LDA run on CdInAlSe4 in I-4, P_Se center, substituted fraction x = 1/20 (remark: doubtful: it includes the strain energy of another functional's geometry) finished: substitution energy = 2.08 eV
r²SCAN+rVV10 run on Pb2Bi2S5 in P-3m1, free-standing 2D crystal, 1-layer slab finished: average nearest-neighbour interatomic distance = 2.852 angstrom, z_max − z_min of the atomic positions = 13.56 angstrom, lattice parameter a = 4.082 angstrom
MVS run on Ta2Nb3VN6 in P-6m2, Sn substituting for Nb (site 2 of 2), 1 in 12 finished: electronic density of states near the Fermi level (within about 0.4 eV) = 0.251 states/eV per atom
BEEF-vdW run on Co3PtAl4 in P4/mmm, Ge_Al center, substituted fraction x = 1/16 (remark: doubtful: it includes the strain energy of another functional's geometry) finished: substitution energy = 1.36 eV
LAK run on Lu2Si2O7 in C2/m, Rh substituting for Si, 25% Rh finished: total magnetization of the cell = 1 μ_B, highest spin moment of any atom = 0.559 μ_B
r2SCAN run on Mn3CoSi4 in R3 finished: electronic density of states near the Fermi level (within about 0.4 eV) = 0.482 states/eV per atom, degree of spin polarisation around E_F = -48.80 %, highest spin moment of any atom = 2.171 μ_B
r2SCAN run on KCu2NbSe4 in Pm, Ni substituting for Cu (site 2 of 2), 1 in 8 finished: total magnetization of the cell = 1 μ_B, highest spin moment of any atom = 0.820 μ_B
PET-OMAD-S (machine-learned potential) run on ZrTiPd in P4/nmm (remark: doubtful: it relaxed to a cell whose proportions differ from the given one's by over 8%) finished: formation energy per atom = -0.48 eV/atom
HSE06 run on CaNi2O5 in Pmmn, Pt_Ni center, substituted fraction x = 1/8 finished: substitution energy = 2.52 eV
HSE06 run on La2Ni3Ge in P-6m2, (11-20) surface, 8.2 Å film finished: theoretical band gap = 0.00 eV
PBEsol run on CaCo4Sn6(0 0 1) slab in I-42m, 9.3 Å thick film finished: work function Φ = 4.61 eV
PBEsol+DMFT run on Co3Al in Fm-3m finished: largest lasting magnetic moment of any d shell in the paramagnetic regime = 1.516 μ_B, max. d-shell μ_inst = 1.833 μ_B, effective mass enhancement = 4.322
MS-B86bl run on Pd2SbTe3 in P-3, neutral Te_i center, 36-site supercell, all Δμ = 0 relative to the elemental phases (remark: doubtful: it includes the strain energy of another functional's geometry) finished: ΔE_f = 1.38 eV
HSE06 run on Ti6CuZn in P4/mmm, neutral V_Ti center (next to 2 Cu, 8 Ti and 2 Zn), 32-site supercell, all Δμ = 0 relative to the elemental phases (remark: doubtful: it includes the strain energy of another functional's geometry) finished: ΔE_f = 1.67 eV
optPBE-vdW run on Hf4O in Pm-3m, Zr substituting for Hf (14-fold site), 1 in 32 finished: electronic density of states near the Fermi level (within about 0.4 eV) = 0.762 states/eV per atom
PBEsol run on AgZn4(0 0 1) slab in C2/m, 11.0 Å thick film finished: electronic density of states near the Fermi level (within about 0.2 eV) = 0.259 states/eV per atom
HSE06 run on Fe2Co2Ni(11-20) slab in R3m, 6.2 Å thick film finished: theoretical band gap = 0.00 eV
vdW-DF run on HfVO4(0 0 1) slab in P2_1/c, 14.6 Å thick film finished: ionisation energy = 4.79 eV
HSE06@PBE run on tetragonal BaWO4 finished: theoretical E_g^dir = 6.545 eV
r2SCAN run on Y4Zn3In in R-3m finished: electronic density of states near the Fermi level (within about 0.4 eV) = 0.696 states/eV per atom
OFR2 run on CaCu3S3 in R-3, Sc substituting for Ca, 1 in 8 (remark: doubtful: it includes the strain energy of another functional's geometry) finished: substitution energy = -0.41 eV
HSE06 run on Ga7NAs6 in I-4m2, Al substituting for Ga (site 2 of 4), 1 in 14 (remark: doubtful: it includes the strain energy of another functional's geometry) finished: substitution energy = -0.31 eV
HISS run on Ga2Al2NP3(11-20) slab in R3m, 9.2 Å thick film (remark: doubtful: it includes the strain energy of another functional's geometry) finished: surface energy γ = 0.53 J/m2
PBEsol run on Nb5Si3 in Fmmm, Ga_Si center (9-fold site), substituted fraction x = 1/12 finished: electronic density of states near the Fermi level (within about 0.4 eV) = 0.400 states/eV per atom